Calculated properties

Formula  Symmetry  Theory  Enthalpy of formation [eV per atom]
B<sub>37</sub>Na<sub>3</sub>O<sub>15</sub>Si<sub>5</sub>  Cm  r2SCAN+rVV10  -1.23
Co<sub>4</sub>GaMn  P3m1  r²SCAN  -0.16
MnNiPd  I4mm  r²SCAN  -0.22
F<sub>15</sub>Fe<sub>4</sub>Mn  C2/c  r2SCAN+U  -2.66